DFT results

non-crystalline Ga-Zn oxide of metal composition Ga:Zn = 5:1, O atom (bonded to 2 Ga and 1 Zn; 2.60 Å from the defect) at interstitial H (charge +1; as a hydroxyl; nearest metals Ga at 2.4 Å, Zn at 2.6 Å, Ga at 2.6 Å, Zn at 3.1 Å and Ga at 3.1 Å) | r2SCAN (remark: not checked against measurements; a learned potential made the glass; includes a lasting rearrangement of the glass; without the cell's charged background, about 0.2 eV higher per unit of positive charge; with the core hole its sign may differ) | initial-state O 1s binding-energy shift (relative to its element's mean in the defect-free film): -0.33 eV | initial-state O 1s binding-energy shift (relative to the same atom without the defect): 0.31 eV
Ni occupying W sites at the coincidence-lattice interface of tetragonal WSi2(110) against Ti-terminated TiN(111), interfacial solute density of one atom per 0.71 nm², 4:9 surface cells in coincidence at 0.2°, TiN side strained by 1.2% and 0.4% | r2SCAN (remark: this method missed its lab check; an idealized interface, with no sites tried inside the TiN; the conductor would break within itself first) | Rice-Wang change in the work of separation per solute atom (negative if embrittling) (solute on the TiN fracture surface): 1.77 eV | change in the work of separation per area (solute on the TiN fracture surface): 0.40 J/m²
cleavage of Al(CH3)2Cl* into Al(CH3)2* + Cl* on an Al3Ti(110) slab terminated by Al and pre-covered by 3.6 CH3CH(CH3)O per nm², surface cell area 1.4 nm² | RPBE//rev-vdW-DF2 (remark: the layer rearranges into a higher form than its reference, and a lower one may exist; an adsorbed state may be short-lived; the saddle has no imaginary mode on a rigid slab; the reactant is unbound in this method, so this means little) | activation barrier from the adsorbed reactant: 0.62 eV
bare (110)-oriented NiAl surface, ordered monolayer of the thiol C12H23F3S (R-SH → RS* + ½ H2, R = 12,12,12-trifluorododecyl) | optB88-vdW on rev-vdW-DF2 geometries (remark: this kind of calculation missed its lab check) | packing density with the lowest energy per molecule (out of 2.89, 3.46 and 4.33): 2.89 molecules/nm²
non-crystalline In-Zn oxide of metal composition In:Zn = 1:5, Zn atom (bonded to 5 O; 3.92 Å from the defect) at an O vacancy holding two H (charge 0; as two H on metals; the missing O was bonded to 4 Zn; nearest metals Zn at 1.9 Å, Zn at 1.9 Å, Zn at 2.3 Å, Zn at 2.4 Å and Zn at 3.1 Å) | LAK on r2SCAN geometries (remark: such values missed their lab check; a learned potential made the glass; the sign means little, as η is near 1) | quadrupole coupling C_Q of ⁶⁷Zn: 9.9 MHz
gas-phase dissociative ionization e⁻ + Zr(NHtBu)(OMe)3 → Zr(OMe)3 + NHtBu⁺ (rearranged) + 2 e⁻ | r2SCAN-D4//ωB97X-D3(BJ) (remark: not checked against measurements) | thermochemical threshold energy at 0 K: 8.81 eV
hydroxylated α-Al2O3(0001) slab bearing 15.3 bridging OH per square nanometer of surface, band of the Mo-O stretch of O bonded to Al and Mo (one mode per cell) at the reacting site before the step O-MoCl4* + H2O → O-MoCl3(OH)* + HCl (earlier: MoCl5 binds at O-H and loses Cl as HCl), cell area 1.4 nm² | r2SCAN+rVV10 (remark: not checked against measurements) | infrared intensity (per cell, field normal to the surface): 120 km/mol
elementary step *Al(CH3)3F + *PtF5 → *Al(CH3)2F + *Pt(CH3)F5 on the Pt(111) surface | harmonic transition-state theory on RPBE//rev-vdW-DF2 (remark: a bond is so stretched that an adsorbate may be little more than its pieces; a lower minimum lies just before the saddle; only an estimate, as no saddle converged) | log10 of the forward rate constant in s⁻¹ (200 °C, per site at unit coverages): 3.6 | log10 of the forward rate constant in s⁻¹ (300 °C, per site at unit coverages): 5.1 | log10 of the forward rate constant in s⁻¹ (400 °C, per site at unit coverages): 6.2
bare GaN(10-10) slab with one Si replacing the nearest like top-layer atom that is not bonded to the active site, reaction NH3(g) → NH2* + H* (dissociative adsorption; NH2 goes to the Ga atom and H to the N atom) at two bonded surface atoms (bare Ga and bare N), 1.32 nm² surface cell | HSE06-D3(BJ)//r2SCAN+rVV10 (remark: not checked against measurements) | reaction energy (from the separated reactants to the product): -2.13 eV
isolated Pt adatom on an unsupported 1T-ZrS2 monolayer | HSE06 (remark: such values missed their lab check) | transition level above valence band (0/-1): 2.12 eV | transition level below conduction band (0/-1): -0.07 eV | transition level relative to the vacuum level (0/-1): -4.99 eV | transition level above valence band (-1/-2): 2.51 eV | transition level below conduction band (-1/-2): -0.45 eV | transition level relative to the vacuum level (-1/-2): -4.60 eV
an interstitial O2 molecule in amorphous In-Zn oxide (In:Zn = 1:1), charge 0, as a triplet O2 molecule, with O bonded to In at 2.58 Å, and O bonded to Zn at 2.19 Å | r2SCAN (remark: a learned potential made the glass) | highest harmonic wavenumber of the defect's atoms, with the host held: 1342 cm-1 | mean Bader charge of that O: -0.16 e
Si52N56H16 model of Si-rich a-SiN:H with 13% hydrogen content, reaction Si-Si + H2 → Si-H + H-Si of one molecule with one Si-Si bond, one site selected for a low-lying transition state, d(Si–Si) = 2.6 Å, attacked Si with 2 N and 2 Si neighbors, leaving Si with 1 N and 3 Si, ∠ at the latter = 109°, 112° and 126° from this bond | r2SCAN on r2SCAN+rVV10 geometries (remark: the same calculation in r2SCAN+rVV10 missed its lab check on reaction energies; the glass is a bond-switching model) | reaction energy (from the free gas and the empty glass, negative if favourable): -0.07 eV